Simulation summary

a-InGaO (In:Ga = 3:1), O atom (bonded to 3 In and 1 Ga; 3.73 Å from the defect) at an O vacancy with one H 3.2 Å away (charge -1; as H on metal; the missing O was bonded to 4 In; the metals nearest to the vacant site are In at 1.8 Å, In at 1.8 Å, In at 2.4 Å, In at 3.8 Å and In at 3.8 Å); r2SCAN (remark: such values missed their lab check; a learned potential made the glass; metals trap two of the electrons, and in HSE06 such forms are almost never as stable as charge +1); NQCC C_Q for ¹⁷O: 3.81 MHz; quadrupole asymmetry parameter η: 0.53